Computed values

HfNi4As2 (P42/mnm), (211) facet, spin polarisation off; r2SCAN; electron work function: 4.57 eV
Y4RhGa3 (Pmm2); r2SCAN; density: 5.97 g/cm3; ΔE vs. competing phases: 39 meV/atom; E_coh per atom: 4.56 eV/atom; total DOS at the Fermi energy: 0.87 per eV per atom